Computed values

1. Ca2AgN (Cmcm), (001) surface, 4.9 Å film: r2SCAN+D3(BJ) (remark: doubtful) work function 2.61 eV
2. Ca2MgPd2 (Immm, No. 71), (100)-oriented surface, 10.8 Å film: PBEsol work function 3.25 eV
3. palladium (Pd) (R-3m, No. 166), (0001)-oriented surface, 6.8 Å film: MS1 work function 5.23 eV; vs expt.: Pd (fcc, Fm-3m): work function 4.97 eV (photoelectric)
4. Au4Pt (I4/m, No. 87), (101)-oriented surface, 6.9 Å film: PBEsol work function 5.34 eV
5. Pd2SeS3 (P21), (100) surface, 11.5 Å film: rev-vdW-DF2 (remark: doubtful) work function 4.83 eV
6. manganese tetraboride (MnB4), thin film exposing the (010) face, about 11 Å thick, with C for the outermost B: PBEsol work function 5.63 eV
7. AgCaSr (C2/m, No. 12), (110)-oriented surface, 16.1 Å film: r²SCAN work function 2.52 eV
8. Ni2AuCuSn4 (P-3m1), (10-10) surface, 3.5 Å film: AM05 work function 4.18 eV